According to transition-state theory on rev-vdW-DF2//r2SCAN+rVV10, SiH2I2 adsorbed on a full inhibitor layer of (dimethylamino)trimethylsilane (bound by SiMe3(NMe2) → SiC5H14N* + ½ H2; 2.0 per nm²) on bare W(110) surface (lateral cell area 1.48 nm², under 10 Pa of gas) (remark: not checked against measurements; with estimated vibrations) has a log₁₀ of the equilibrium fractional surface coverage of the undissociated molecule at 400 °C, reactions excluded of -10.9.
At the transition-state theory on rev-vdW-DF2//r2SCAN+rVV10 level, bis(cyclopentadienyl)ruthenium adsorbed on a full inhibitor layer of pyridine (bound by pyridine → pyridine*; 2.5 per nm²), less one molecule per cell, on bare Ru(0001) (1.57 nm² cell, gas at 10 Pa) (remark: not checked against measurements; with estimated vibrations) shows a log₁₀ of the equilibrium fractional surface coverage of the undissociated molecule at 250 °C, reactions excluded of -6.6.
At the transition-state theory on rev-vdW-DF2//r2SCAN+rVV10 level, H2 adsorbed on amorphous Si3N4 with 4.3 NH2 and 4.3 NH per nm², carrying the product of N-H* + Mo(NtBu)2(NMe2)2 → N-Mo(NtBu)2(NMe2)* + HNMe2 (lateral cell area 2.33 nm², under 10 Pa of gas) (remark: not checked against measurements; one patch of a glass that a learned potential made; the slab has a lower form) shows a log₁₀ of the equilibrium fractional surface coverage of the undissociated molecule at 250 °C, reactions excluded of -7.7.
According to transition-state theory on HSE06-D3(BJ)//r2SCAN+rVV10, tetrakis(dimethylamido)zirconium adsorbed on a full inhibitor layer of bis(dimethylamino)dimethylsilane (bound by SiMe2(NMe2)2 + H* → SiC4H12N* + C2H7N; 2.1 per nm²) on amorphous SiO2 surface with an OH density of 4.1 nm⁻² (lateral cell area 1.45 nm², under 10 Pa of gas) (remark: not checked against measurements; one patch of a glass that a learned potential made; the slab has a lower form; with estimated vibrations) has a log₁₀ of the equilibrium fractional surface coverage of the undissociated molecule at 250 °C, reactions excluded of -8.5.
According to transition-state theory on HSE06-D3(BJ)//r2SCAN+rVV10, HfCl4 adsorbed on a full inhibitor layer of ethanol (bound by EtOH + OH* → C2H5O* + H2O; 5.4 per nm²), less one molecule per cell, on amorphous Al2O3 with 7.2 OH per nm² (1.11 nm² cell, gas at 10 Pa) (remark: not checked against measurements; one patch of a glass that a learned potential made; the slab has a lower form; with estimated vibrations) has a log₁₀ of the equilibrium fractional surface coverage of the undissociated molecule at 250 °C, reactions excluded of 0.0.
At the transition-state theory on optB88-vdW//r2SCAN+rVV10 level, MoOF4 adsorbed on a full inhibitor layer of bis(dimethylamino)dimethylsilane (bound by SiMe2(NMe2)2 → SiC6H17N2* + ½ H2; 2.0 per nm²), less one molecule per cell, on bare Mo(110) (1.54 nm² cell, gas at 10 Pa) (remark: not checked against measurements; with estimated vibrations) shows a log₁₀ of the equilibrium fractional surface coverage of the undissociated molecule at 400 °C, reactions excluded of 0.0.
At the transition-state theory on r2SCAN+rVV10 level, RuO4 adsorbed on a full inhibitor layer of pyrrole (bound by pyrrole → C4H4N* + ½ H2; 3.9 per nm²) on clean TiN (100) facet (lateral cell area 1.78 nm², under 10 Pa of gas) (remark: not checked against measurements; the inhibitors move aside, over an unknown barrier; with estimated vibrations) shows a log₁₀ of the equilibrium fractional surface coverage of the undissociated molecule at 250 °C, reactions excluded of 0.0.
At the transition-state theory on ωB97M-V//r2SCAN+rVV10 level, H2O adsorbed on a full inhibitor layer of acetylacetone (enol) (bound by Hacac + OH* → C5H7O2* + H2O; 3.0 per nm²) on hydroxylated monoclinic ZrO2(-111) with 4.5 bridging OH nm⁻² (lateral cell area 1.33 nm², under 10 Pa of gas) (remark: r2SCAN+rVV10 missed its lab check on layers' densities and losses) shows a log₁₀ of the equilibrium fractional surface coverage of the undissociated molecule at 250 °C, reactions excluded of -4.9.